First-principles data

Q: What does PBEsol ΔSCF on HSE06 geometries give for a Si atom (bonded to 1 F at 1.58 Å and 3 O at 1.60 to 1.62 Å; bonded to the added F; 3.2 Å into the amorphous SiO2 from the interface) at a Si dangling bond (backed by three O) with added F (charge 0; 2.9 Å into the amorphous SiO2 from the interface) in a stack of SiO2 on Si(001) (remark: atoms' shifts narrowly missed their lab check; one small model of the interface; the frozen core made Si's shifts 12% too large in test molecules)?
A: The Si 2p core-level shift relative to the same atom in the defect-free structure is 0.97 eV, the Si 2p core-level shift in the initial-state approximation, with respect to the same atom in the absence of the defect is 0.80 eV and the ΔE_B^final(Si 2p), screening term only, vs. the same atom without the defect is 0.17 eV.

Task: estimate the r2SCAN ΔSCF result for a Te–Cl defect pair (Te_Si–Cl_i) in diamond cubic silicon (Fd-3m, #227) (charge +1, atom: Si with 3 Si at 2.33 to 2.37 Å and 1 Te at 2.54 Å, 2.5 Å from the defect) (remark: such values missed their lab check; one k-point can split like atoms by about 0.3 eV; the frozen core may make Si's shifts 10 to 20% too large).
Answer: Si 2p binding energy shift with respect to the pristine bulk 0.58 eV, initial-state contribution to the Si 2p core-level shift relative to the perfect crystal 0.72 eV and final-state relaxation contribution to the Si 2p BE shift from the perfect-lattice value -0.14 eV

Task: estimate the HSE06 ΔSCF result for a Si atom (bonded to 4 O at 1.62 to 1.63 Å; 5.8 Å into the amorphous SiO2 from the interface) in a stack of nitrided SiO2/4H-SiC(11-20) (remark: atoms' shifts narrowly missed their lab check; one small model of the interface; the frozen core made Si's shifts 12% too large in test molecules; includes this model's interface dipole).
Answer: Si 2p XPS peak shift toward higher binding energy from the average position inside the 4H-SiC 3.02 eV